DFT results

crystal  symmetry  system  functional  remark  result
amorphous solid Rh₆₅Al₃₅  -  melt-quenched  PBEsol  a learned potential made the glass  Al-to-closest-Al separation (typ.) 2.82 angstrom; typical distance from Al to its nearest Rh neighbor 2.44 angstrom; Rh-to-closest-Rh separation (typ.) 2.62 angstrom
indium-doped wurtzite AlN, 8.33% of cation sites, column-ordered along the c direction  -  stress-free, Al44In4N48 cell, uniform polarization reversal through the layered hexagonal structure  r²SCAN+rVV10  -  average relative displacement of anions and cations on polarization reversal 1.196 angstrom; effective anion charge averaged over the switching path -2.97 e
amorphous InGaZnO4 of low density (5.24 g/cm³)  -  O atom (bonded to 3 In; to 3 In and 1 Zn without the defect; 1.99 Å from the defect) at interstitial H (charge -1; as a hydroxyl; nearest metals Zn at 2.5 Å, Ga at 2.5 Å, In at 2.6 Å, In at 2.7 Å and Zn at 3.0 Å)  LAK on r²SCAN geometries  such values missed their lab check; a learned potential made the glass; metals trap two of the electrons, and in HSE06 such forms are almost never as stable as charge +1; includes a lasting rearrangement of the glass  C_Q (e²qQ/h) of ¹⁷O 2.83 MHz
zinc blende SiGe  F4̄3m, no. 216  F-H pair (Fᵢ–Hᵢ), an ordered alloy, charge 0, C3v symmetry  HSE06 at r²SCAN's lattice  -  H-Ge bond distance at the defect in the 64-site cell with one k-point 1.570 angstrom; F-Si bond distance at the defect in the 64-site cell with one k-point 1.699 angstrom
gaseous VI3  -  name: vanadium triiodide  ωB97M-V//ωB97X-D3(BJ)  -  ground state multiplicity M 3
F_O in a-In₂O₃  -  at an O site originally bonded to In at 2.17 Å, In at 2.18 Å, In at 2.29 Å, In at 2.37 Å  HSE06 (relaxed in HSE06)  a learned potential made the glass; not checked against measurements; one site in one model  ΔE_rxn of O vacancy filling (½F₂ reference, charge +2 → +1, E_F = E_C, negative when favored) -3.53 eV
β-Si₃N₄(0001) with 6.0 × 10¹⁴ NH₂/cm² and 6.0 × 10¹⁴ NH/cm²  -  etch step (*N)2(*NH)SiF + HF(g) → (*N)2SiF2···*NH2 (HF adding across the Si-N back bond (to *NH); biaxially strained by -4%), 1.38 nm² cell  rev-vdW-DF2//r²SCAN+rVV10  not checked against measurements  initial-state adsorption energy E_ad (negative for binding) -0.47 eV; product energy relative to the separated reactants 0.30 eV
clean Ru(0001)  -  reaction [C2H3N3]* + Ru(tmm)(CO)3 → [C2H3N3]Ru(tmm)(CO)2* + CO (Ru(tmm)(CO)3 = tricarbonyl(trimethylenemethane)ruthenium) at a full inhibitor layer of 1,2,4-triazole (bound by triazole → C2H3N3*; 3.8 per nm²), less one molecule per cell,, 1.57 nm² cell  r²SCAN+rVV10  not checked against measurements  ΔE_r for forming the adsorbed products from the non-interacting reactants -3.50 eV